Simulation summary

a free-standing (110) film of 5 cation layers cut from polar orthorhombic (Pca21) Hf0.5Zr0.5O2, polar axis c, Hf and Zr in alternate planes, bare / r²SCAN on r²SCAN+rVV10 geometries (remark: not checked against measurements) / γ_surf (mean of both faces): 1.83 J/m2 / energy with respect to the bulk monoclinic (P21/c) phase: 897.2 meV per cation / parent-crystal ΔE vs. bulk monoclinic (P21/c): 55.3 meV per cation / magnitude of the vacuum-level step across the film: 0.28 eV